At the r2SCAN+rVV10 level, a loss peak (mostly the antisymmetric C-H stretch of CH3 bonded to Si) in the infrared difference spectrum (after less before, reacting groups only, field normal to the surface, 20 cm-1 line width) of the step O-SiMe3* + SiH(NMe2)3 → O-SiH(NMe2)2* + SiMe3(NMe2) (earlier: SiMe3(NMe2) binds at O-H and loses NMe2 as HNMe2) on α-cristobalite SiO2(101) with a single-silanol density of 4.9 nm⁻² (cell area 1.6 nm²) (remark: not checked against measurements; the product may have lower forms) shows an IR intensity loss per cell (equivalent single line of the same peak height) of 10 km/mol.
At the r2SCAN meta-GGA level, Cl on C's site next to a vacancy of Si in 4H-SiC (P63mc) (on the hexagonal site of C and the quasi-cubic site of Si, net spin 1 μB at charge 0 and 0 μB at charge -1) (remark: such barriers missed their lab check, and real ones can be far lower) shows a classical electron-capture energy barrier from the crossing of the configuration-coordinate curves, initial charge 0 of 0.34 eV, a Marcus barrier height for electron trapping at the defect with charge 0 of 0.44 eV and a hole capture barrier from Marcus theory (initial charge state -1) of 1.29 eV.
At the DD-PBE0 on HSE06 geometries level, a nearest-neighbor Sn(C)–Be(C) pair in diamond (C) (charge -1, spin 1/2, about C3v symmetry, nucleus: C with 4 C at 1.52 to 1.54 Å, 3.51 Å from the atom with the most spin, mean of 3 alike) shows an A_iso(¹³C) of 35.3 MHz, a dipolar ¹³C hyperfine coupling constant T (A∥ = a_iso + 2T) of 2.56 MHz and a spin-up minus spin-down electron count in the atom's Voronoi cell of 0.024 electrons.
At the optB88-vdW//rev-vdW-DF2 level, CH3 adsorbed on Si-terminated tetragonal MoSi2(112) precovered with 6.5 Br per nm² (1.24 nm² cell) (remark: the same calculation in rev-vdW-DF2 missed its lab check on clean surfaces; the surface itself rearranges; the layer rearranges into a higher form than its reference, and a lower one may exist; the layer has a lower arrangement that the search missed) shows an E_ad (negative = bound) of -2.64 eV and a coverage-induced change in adsorption energy from the clean surface (positive if weaker) of 0.18 eV.
According to LAK on r2SCAN geometries, an O atom (bonded to 1 In and 2 Ga; to 2 In and 2 Ga without the defect; 2.91 Å from the defect) at interstitial H (charge -1; as a hydroxyl; nearest metals Ga at 2.3 Å, Ga at 2.6 Å, In at 2.6 Å, Ga at 2.6 Å and In at 2.7 Å) in amorphous In-Ga oxide (In:Ga = 1:1) (remark: such values missed their lab check; a learned potential made the glass; metals trap two of the electrons, and in HSE06 such forms are almost never as stable as charge +1; includes a lasting rearrangement of the glass) has a ¹⁷O quadrupolar coupling constant C_Q of 4.93 MHz.
According to ωB97M-V/SMD//B3LYP-D4, the transition state in the aqueous cleavage of the Ge-O bond of Ge(GeH3)2(OH)-OGeH3 (a cluster model of germanium's native oxide) by HF with H3O⁺ (3 further explicit waters, etchant at 1 mol/L, its parts already together, direct path with no adduct; at this point: Ge-F forms, Ge-O breaks and 3 H transfers) has a Ge-O Wiberg bond order (bond to the leaving group) of 0.43, an intrinsic atomic orbital (IAO) charge on the Ge center of 0.87 e, a net atomic charge of the leaving O from IAO population analysis of -0.77 e and a Wiberg bond index of the forming Ge–F bond of 0.18.
At the ωB97X-D3(BJ) level, the transition state of the gas-phase protolysis TiCpCl3 + N2H4 → Ti(NH2NH)CpCl2 + HCl (2-step reaction in the singlet state, step 1) shows a Ti–Cl separation for the bond that undergoes scission in the reaction of 3.69 angstrom, a titanium-chlorine bond order from Mayer analysis for the bond that the reaction breaks of 0.08, a H–N separation for the bond that undergoes scission in the reaction of 1.06 angstrom, a hydrogen-nitrogen bond order from Mayer analysis for the bond that the reaction breaks of 0.81, a r_Ti–N (bond formed during the reaction) of 2.09 angstrom and a Mayer bond index of the Ti-N bond that the reaction creates of 1.21.
According to r2SCAN meta-GGA, an O atom (bonded to 2 In, 1 Ga and 1 Zn; 3.77 Å from the defect) at interstitial H (charge -1; as a hydroxyl; nearest metals Zn at 2.2 Å, In at 2.4 Å, In at 2.6 Å, In at 2.8 Å and Ga at 3.3 Å) in amorphous In-Ga-Zn oxide (In:Ga:Zn = 2:3:1) (remark: such values missed their lab check; a learned potential made the glass; metals trap two of the electrons, and in HSE06 such forms are almost never as stable as charge +1) has a ¹⁷O quadrupolar coupling constant C_Q of -4.16 MHz and an EFG tensor asymmetry of 0.75.
At the r2SCAN on HSE06 geometries level, a nearest-neighbor Hf(Zr)–Ga(Zr) pair in monoclinic O2Zr (q = 0, S = 1/2, approximately C1 symmetry) (remark: a lower, rearranged state exists) shows a summed spin population Σρ(Ga) of -0.01 electrons, a summed spin population Σρ(Hf) of 0.00 electrons, a summed spin population Σρ(O) of 1.04 electrons and a summed spin population Σρ(Zr) of -0.03 electrons.
At the r2SCAN meta-GGA level, an H atom (neighbours Ga at 1.63 Å (which has 3 O), Zn at 1.84 Å (3 O); nearest O at 2.80 and 2.82 Å) at an O vacancy holding two H (charge 0; as two H on metals; the missing O was bonded to 1 In, 1 Ga and 2 Zn; nearest metals Ga at 1.8 Å, Zn at 2.1 Å, In at 2.4 Å, Zn at 2.6 Å and Ga at 3.3 Å) in a-InGaZnO (In:Ga:Zn = 1:1:4) (remark: such values missed their lab check, which had only other elements; a learned potential made the glass) shows a NQCC C_Q for ²H of 0.063 MHz and an EFG tensor asymmetry of 0.38.
At the B3LYP-D4/C-PCM level, the intermediate along the aqueous pathway breaking the Si-O bond of Si(CH3)(OH)2-OSiH3 (cluster model for an organosilicate low-k dielectric) by OH⁻ (1 further explicit water, etchant at 1 mol/L, associative path; at this point: adduct) shows a r(Si–O_leaving) of 1.809 angstrom.
According to r2SCAN on r2SCAN+rVV10 geometries, a surface N atom (bonded to 3 Ti, and to Si of the adsorbate; 0.2 Å above the adsorbate-free surface's top heavy atom) beside the adsorbed product of the step N-H* + SiCl4 → N-SiCl3* + HCl on TiN(111) slab capped by a complete layer of NH in place of the next N plane (surface coverage 1.08 nm⁻²) (remark: an idealized termination; the product may have lower forms) has a N Bader charge (ground state) of -1.92 e and a Bader charge on N in the core-hole state, including the charge of the hole of -1.55 e.
At the r2SCAN+rVV10 level, the reaction Si-N + HBr → Si-Br + H-N of one molecule with one Si-N bond in non-crystalline SiOCN with 11 atom % H (represented by Si40O40N18C10H14) (attack on one representative Si center with 1 O, 2 N and 1 C neighbors, breaking its 1.78 Å bond to the N that bridges 3 Si at 109° and 126° to that bond) (remark: not checked against measurements; the glass is a bond-switching model) shows a pre-reactive complex energy relative to the separated reactants (free molecule and empty glass) of -0.59 eV.
According to RPBE on r2SCAN geometries, rhenium diffusion by exchange with a vacancy in NV2 (P-31m) (replacing vanadium, with a vanadium-site vacancy as its partner) (remark: the same calculation in r2SCAN missed its lab check) has an activation energy of diffusion at a fixed vacancy concentration of 2.87 eV.
According to rev-vdW-DF2, HCOOH adsorbed on the Mo(321) surface precovered with 1.2 × 10^14 C6H6/cm² (surface cell area 1.67 nm²) has a Bader charge on the adsorbate (net) of -0.84 e, a Δφ on adsorption of 0.07 eV and an ω_max of the adsorbate (harmonic) of 3352 1/cm.
According to PBEsol ΔSCF on r2SCAN+rVV10 geometries, an O atom (bonded to C, and to Ga of the surface) of intact adsorbed HCOOH on bare GaN(10-10) (coverage 1.01 per nm²) (remark: its lab check passed, but had no case like this; at best metastable, as a reacted form is lower) has a binding energy E_b of the oxygen 1s level with respect to the vacuum level of the surface without adsorbates (calibrated to one measured line) of 535.54 eV.